Simulation summary

An O atom (bonded to 1 In, 1 Ga and 2 Zn; to 1 In and 2 Zn without the defect; 3.60 Å from the defect) at interstitial H (charge +1; as a hydroxyl; nearest metals Ga at 2.3 Å, Ga at 2.7 Å, In at 2.8 Å, Zn at 2.9 Å and In at 3.0 Å) in non-crystalline InGaZnO₄ formed by cooling at 3 kelvin per picosecond was studied in LAK on r²SCAN geometries (remark: such values missed their lab check; a learned potential made the glass; includes a lasting rearrangement of the glass), where its electric quadrupole coupling constant C_Q of the O-17 nucleus equals 2.18 MHz.